First-principles data

## aqueous conversion of [VOCl2(OH)(H2O)2] (distorted octahedral, singlet) to [VOCl2(OH)] (tetrahedral, singlet), stoichiometry completed with H₂O(l)
ωB97M-V/SMD//B3LYP-D4 with no outer waters results
remark: not checked against measurements
standard Gibbs energy change at 25 °C: -2.2 kJ/mol

## the aqueous conversion of [SiO(C3H4O3)(OH)2]²⁻ (tetrahedral, singlet, ligand bound by 1 alcohol O) to [Si(C3H4O3)(OH)4]²⁻ (trigonal bipyramidal, singlet, ligand bound by 1 alcohol O), balanced by liquid water; ligand, in any protonation state: L-lactate
PBE0-D3(BJ)/SMD//B3LYP-D4 with no outer waters results
remark: not checked against measurements
standard Gibbs energy change at 25 °C: 17.1 kJ/mol

## aqueous conversion of [TaO(C3H2O4)(OH)2(H2O)]⁻ (distorted octahedral, singlet, ligand bound by 2 carboxyl O) to [Ta(C3H2O4)(OH)4]⁻ (octahedral, singlet, ligand bound by 2 carboxyl O), balanced by liquid water; ligand, in any protonation state: malonate
LC-ωPBE-D3(BJ)/SMD//B3LYP-D4 with no outer waters results
remark: not checked against measurements
standard Gibbs energy change at 25 °C: -7.3 kJ/mol

## the aqueous conversion of [Ga(C3H2O4)2(H2O)2]⁻ (octahedral, singlet, ligand bound by 4 carboxyl O) to [Ga(C3H2O4)2(H2O)]⁻ (trigonal bipyramidal, singlet, ligand bound by 4 carboxyl O), balanced by liquid water; ligand, in any protonation state: malonate
ωB97M-V/SMD//B3LYP-D4 with no outer waters results
remark: not checked against measurements
standard Gibbs energy change at 25 °C: 15.9 kJ/mol

## the aqueous conversion of [Ru(C2H5O7P2)(OH)(H2O)3]⁻ (octahedral, doublet, ligand bound by 2 phosphoryl O, protonated at alcohol O and phosphoryl O) to [Ru(C2H4O7P2)(H2O)3]⁻ (octahedral, doublet, ligand bound by 1 alcohol O and 2 phosphoryl O, protonated at phosphoryl O), balanced by liquid water; ligand, in any protonation state: 1-hydroxyethane-1,1-diphosphonate
PBE0-D3(BJ)/SMD//B3LYP-D4 with no outer waters results
remark: not checked against measurements
standard Gibbs energy change at 25 °C: 5.8 kJ/mol

## aqueous conversion of [MoO2(C2H2O4)(C2O4)(OH)]⁻ (distorted octahedral, singlet, ligand bound by 3 carboxyl O, protonated at carboxyl O ×2) to [MoO2(C2HO4)(C2O4)]⁻ (octahedral, singlet, ligand bound by 4 carboxyl O, protonated at carboxyl O), balanced by liquid water; ligand, in any protonation state: oxalate
LC-ωPBE-D3(BJ)/SMD//B3LYP-D4 with no outer waters results
remark: not checked against measurements
standard Gibbs energy change at 25 °C: -19.9 kJ/mol

## aqueous conversion of [Fe(NH2OH)(H2O)5]²⁺ (octahedral, quintet, ligand bound by 1 O on N, protonated at amine N) to [Fe(NH2OH)(H2O)5]²⁺ (octahedral, quintet, ligand bound by 1 O on NH, protonated at coordinated O on N), ligand, in any protonation state: hydroxylamine
r²SCAN-D4/SMD//B3LYP-D4 with no outer waters results
remark: not checked against measurements
standard Gibbs energy change at 25 °C: 23.2 kJ/mol

## aqueous conversion of [WF5(OH)] (octahedral, singlet) to [WF5(OH)(H2O)] (pentagonal bipyramidal, singlet), stoichiometry completed with H₂O(l)
PBE0-D3(BJ)/SMD//B3LYP-D4 with no outer waters results
remark: not checked against measurements
standard Gibbs energy change at 25 °C: 27.4 kJ/mol

## aqueous conversion of [Co(CO3)(H2O)4] (distorted octahedral, quartet, ligand bound by 2 O) to [Co(CO3)(H2O)3] (trigonal bipyramidal, quartet, ligand bound by 2 O), balanced by liquid water; ligand, in any protonation state: carbonate
ωB97M-V/SMD//B3LYP-D4 with no outer waters results
remark: not checked against measurements
standard Gibbs energy change at 25 °C: 12.1 kJ/mol

## aqueous conversion of [Cu(C3H2O4)(H2O)3] (square pyramidal, doublet, ligand bound by 2 carboxyl O) to [Cu(C3H2O4)(H2O)4] (octahedral, doublet, ligand bound by 2 carboxyl O), balanced by liquid water; ligand, in any protonation state: malonate
ωB97M-V/SMD//B3LYP-D4 with no outer waters results
remark: not checked against measurements
standard Gibbs energy change at 25 °C: 2.9 kJ/mol

## aqueous conversion of [Bi(C2H3N3)(OH)(H2O)4]²⁺ (pentagonal pyramidal, singlet, ligand bound by 1 ring N, protonated at ring N) to [Bi(C2H3N3)(OH)(H2O)5]²⁺ (pentagonal bipyramidal, singlet, ligand bound by 1 ring N, protonated at ring N), balanced by liquid water; ligand, in any protonation state: 1,2,4-triazole
r²SCAN-D4/SMD//B3LYP-D4 with no outer waters results
remark: not checked against measurements
standard Gibbs energy change at 25 °C: 16.1 kJ/mol

## the aqueous conversion of [Ta(C4H2O4)(OH)3(H2O)] (octahedral, singlet, ligand bound by 2 carboxyl O) to [Ta(C4H2O4)(OH)3(H2O)2] (octahedral, singlet, ligand bound by 1 carboxyl O), balanced by liquid water; ligand, in any protonation state: maleate
LC-ωPBE-D3(BJ)/SMD//B3LYP-D4 with no outer waters results
remark: not checked against measurements
standard Gibbs energy change at 25 °C: 22.7 kJ/mol

## the aqueous conversion of [Mg(NH3)(OH)(H2O)4]⁺ (octahedral, singlet) to [Mg(NH3)(OH)(H2O)3]⁺ (trigonal bipyramidal, singlet), balanced by liquid water
ωB97M-V/SMD//B3LYP-D4 with no outer waters results
remark: not checked against measurements
standard Gibbs energy change at 25 °C: 9.2 kJ/mol

## aqueous conversion of [MoF(OH)3(H2O)2] (octahedral, triplet) to [MoF(OH)3(H2O)] (trigonal bipyramidal, triplet), stoichiometry completed with H₂O(l)
ωB97M-V/SMD//B3LYP-D4 with 12 explicit outer waters and a learned potential's vibrations results
remark: not checked against measurements; unsure by about 10 kJ/mol
standard Gibbs energy change at 25 °C: 19.0 kJ/mol

## aqueous conversion of [NbO(C2H3O2)(OH)2(H2O)] (distorted octahedral, singlet, ligand bound by 2 carboxyl O) to [NbO(C2H3O2)(OH)2(H2O)2] (octahedral, singlet, ligand bound by 1 carboxyl O), balanced by liquid water; ligand, in any protonation state: acetate
LC-ωPBE-D3(BJ)/SMD//B3LYP-D4 with no outer waters results
remark: not checked against measurements
standard Gibbs energy change at 25 °C: 7.3 kJ/mol

## aqueous conversion of [Cu(C2H2N3)(H2O)5]⁺ (octahedral, doublet, ligand bound by 1 ring N) to [Cu(C2H2N3)(H2O)4]⁺ (square pyramidal, doublet, ligand bound by 1 ring N), balanced by liquid water; ligand, in any protonation state: 1,2,4-triazole
PBE0-D3(BJ)/SMD//B3LYP-D4 with no outer waters results
remark: not checked against measurements
standard Gibbs energy change at 25 °C: -1.5 kJ/mol

## the aqueous conversion of [Pb(NO3)(H2O)4]⁺ (square pyramidal, singlet, ligand bound by 1 O) to [Pb(NO3)(H2O)5]⁺ (capped trigonal prismatic, singlet, ligand bound by 2 O), balanced by liquid water; ligand, in any protonation state: nitrate
ωB97M-V/SMD//B3LYP-D4 with 12 explicit outer waters and a learned potential's vibrations results
remark: not checked against measurements; unsure by about 10 kJ/mol
standard Gibbs energy change at 25 °C: 7.0 kJ/mol

## aqueous conversion of [Zr(C4H3O6)(OH)(H2O)3] (pentagonal bipyramidal, singlet, ligand bound by 1 alcohol O and 2 carboxyl O, protonated at alcohol O) to [Zr(C4H4O6)(OH)2(H2O)2] (octahedral, singlet, ligand bound by 2 carboxyl O, protonated at alcohol O ×2), balanced by liquid water; ligand, in any protonation state: L-tartrate
ωB97M-V/SMD//B3LYP-D4 with no outer waters results
remark: not checked against measurements
standard Gibbs energy change at 25 °C: 13.5 kJ/mol

## aqueous conversion of [Cu(C5H5N)(H2O)4]²⁺ (square pyramidal, doublet, ligand bound by 1 ring N) to [Cu(C5H5N)(H2O)5]²⁺ (octahedral, doublet, ligand bound by 1 ring N), balanced by liquid water; ligand, in any protonation state: pyridine
ωB97M-V/SMD//B3LYP-D4 with 12 explicit outer waters and a learned potential's vibrations results
remark: not checked against measurements; unsure by about 10 kJ/mol
standard Gibbs energy change at 25 °C: 7.0 kJ/mol

## aqueous conversion of [Mn(HO2)2(H2O)4] (octahedral, sextet, ligand bound by 2 O, protonated at O ×2) to [Mn(HO2)2(H2O)3] (trigonal bipyramidal, sextet, ligand bound by 2 O, protonated at O ×2), balanced by liquid water; ligand, in any protonation state: peroxide
r²SCAN-D4/SMD//B3LYP-D4 with no outer waters results
remark: not checked against measurements
standard Gibbs energy change at 25 °C: -1.0 kJ/mol

## the aqueous conversion of [MoO3(C6H4NO2)(H2O)]⁻ (distorted octahedral, singlet, ligand bound by 1 carboxyl O and 1 ring N) to [MoO3(C6H4NO2)]⁻ (trigonal bipyramidal, singlet, ligand bound by 1 carboxyl O and 1 ring N), balanced by liquid water; ligand, in any protonation state: picolinate
LC-ωPBE-D3(BJ)/SMD//B3LYP-D4 with no outer waters results
remark: not checked against measurements
standard Gibbs energy change at 25 °C: -7.1 kJ/mol

## aqueous conversion of [Si(C3H2O4)2(OH)(H2O)]⁻ (octahedral, singlet, ligand bound by 4 carboxyl O) to [Si(C3H2O4)(C3H3O4)(OH)2]⁻ (trigonal bipyramidal, singlet, ligand bound by 3 carboxyl O, protonated at carboxyl O), balanced by liquid water; ligand, in any protonation state: malonate
ωB97M-V/SMD//B3LYP-D4 with 12 explicit outer waters and a learned potential's vibrations results
remark: not checked against measurements; unsure by about 10 kJ/mol
standard Gibbs energy change at 25 °C: 32.0 kJ/mol

## aqueous conversion of [Sc(HO2)(H2O)5]²⁺ (distorted pentagonal bipyramidal, singlet, ligand bound by 1 O and 1 OH, protonated at coordinated O) to [Sc(HO2)(H2O)6]²⁺ (dodecahedral, singlet, ligand bound by 1 O and 1 OH, protonated at coordinated O), balanced by liquid water; ligand, in any protonation state: peroxide
LC-ωPBE-D3(BJ)/SMD//B3LYP-D4 with no outer waters results
remark: not checked against measurements
standard Gibbs energy change at 25 °C: 21.0 kJ/mol

## aqueous conversion of [CrO2F2] (tetrahedral, singlet) to [CrO2F2(H2O)2] (octahedral, singlet), stoichiometry completed with H₂O(l)
r²SCAN-D4/SMD//B3LYP-D4 with no outer waters results
remark: not checked against measurements
standard Gibbs energy change at 25 °C: 3.9 kJ/mol